[HSE06 with spin-orbit coupling] Al2Se3 [Pna21]: computed band gap = 3.3 eV [observed: Al2Se3 (defect wurtzite, P63mc): band gap 3.1 eV (300 K)]